We ran GGA-PBEsol on neutral Ba on the Sr site in Ca4Sr4Ba (No. 139) (27-atom supercell) and found that its density of states within about 0.4 eV of the Fermi level is 1.405 states/eV per atom. When neutral Te on the Se site (site 2 of 2) in PtSeTe (No. 12) (36-atom supercell) is calculated with r2SCAN+D3(BJ), the density of states within about 0.4 eV of the Fermi level is 0.317 states/eV per atom. When Ga2MgPt2 (No. 8) is calculated with SG4, the density of states within about 0.4 eV of the Fermi level is 0.339 states/eV per atom. We ran r²SCAN on a substitutional Pb impurity at the Si site (site 2 of 3) in a sheet of ordered Ge0.4Si0.6C (1/12 substitution) and found that its density of states within about 0.4 eV of the Fermi level is 0.115 states/eV per atom. When the neutral C self-interstitial in W3Ti2Hf3C4 (No. 156) (48-atom supercell) is calculated with r2SCAN+SOC (remark: doubtful: the cells may differ in a second way, such as a distortion that only some of them made, so their differences needn't come from the stated change), the density of states within about 0.4 eV of the Fermi level is 0.621 states/eV per atom. We ran vdW-DF3-opt2 on AgY3Mg2 (No. 123) and found that its density of states within about 0.4 eV of the Fermi level is 1.019 states/eV per atom. We ran GGA-PBEsol on neutral Mn on the Y site in Co4MnY (No. 216) (24-atom supercell) and found that its density of states within about 0.4 eV of the Fermi level is 1.116 states/eV per atom, its spin polarisation near the Fermi level is -51.68 %, its net spin moment of the cell is 41.59 μB and its largest spin moment on one atom is 3.625 μB. When BiInNi2O6 (R3) is calculated with v2-sregTM, the density of states within about 0.4 eV of the Fermi level is 0.414 states/eV per atom. When a neutral Pt monovacancy (next to 12 Pt) in AgPt7 (No. 225) (32-atom supercell) is calculated with rev-vdW-DF2, the density of states within about 0.4 eV of the Fermi level is 1.147 states/eV per atom. When a substitutional P impurity at the Se site (3-fold site) in InCo4Se8 (No. 119) (1/16 substitution) is calculated with LDA, the density of states within about 0.4 eV of the Fermi level is 0.662 states/eV per atom. When a neutral Ir monovacancy in IrGe2 (No. 225) (24-atom supercell) is calculated with HSEsol, the density of states within about 0.4 eV of the Fermi level is 0.376 states/eV per atom. When neutral Zn on the Mg site in Zn2MgSr5 (No. 69) (32-atom supercell) is calculated with GGA-PBEsol, the density of states within about 0.4 eV of the Fermi level is 1.125 states/eV per atom.